Computed values

Calculations on AgFSrTe (#129) with r2SCAN+rVV10 yield a total magnetic moment per atom of 0.00 μB per atom.
With derived from HSE06, and from the study of doping limits (r2SCAN, against HSE06's band edges), we obtain for AlAs4LiSi2 (#7) an energy difference between the n-type and p-type doping limits of 0.73 eV.
Calculations on As2S9 (#199) with rev-vdW-DF2 yield a heat of formation of 0.09 eV per atom.
With r2SCAN, we obtain for HfVSi2 (Pbam) a volume of 15.2 Å³ per atom.